Calculated properties

Crystal, Symmetry, Theory, Result
LaPdScS3, P21/m, r²SCAN, elastic constant C46 1.6 GPa
Ti2C, P-3m1, r²SCAN, elastic constant C11 363 GPa; elastic constant C12 67.1 GPa; elastic constant C13 43.8 GPa; elastic constant C33 275 GPa; elastic constant C44 16.1 GPa; elastic constant C14 -36.6 GPa